Calculated properties

H-covered diamond(001)-2×1, reaction NH2(g) + H* → NH3(g) (abstraction by a radical) at a surface C atom, 1.01 nm² cell
functional: HSE06-D3(BJ)//r2SCAN+rVV10
remark: r2SCAN+rVV10 missed its lab check on barriers
activation energy with respect to the adsorbed reactant: 0.24 eV
E_TS − E(separated reactants): 0.10 eV
reverse barrier from the adsorbed products: 0.55 eV
overall reaction barrier, maximum energy rise from any state to a subsequent state, including product desorption: 0.24 eV